Simulation summary

Q: What does r2SCAN+rVV10 give for the reaction PH2C(CH3)3(g) → PHC(CH3)3* + H* (dissociative adsorption; PHC(CH3)3 goes to the In atom and H to the Sb atom) at two bonded surface atoms (bare In and bare Sb) on bare InSb(110) surface (lateral cell area of 1.80 nm²)?
A: The length of the newly formed P-In bond in the product is 2.54 Å and the length of the newly formed H-Sb bond in the product is 1.71 Å.

Q: What does r2SCAN+rVV10 give for the reaction PH3(g) → PH2* + H* (dissociative adsorption; PH2 goes to the In atom and H to the As atom) at two bonded surface atoms (bare In and bare As) on clean GaAs(110) (1.35 nm² cell)?
A: The length of the newly formed P-In bond in the product is 2.52 Å and the length of the newly formed H-As bond in the product is 1.51 Å.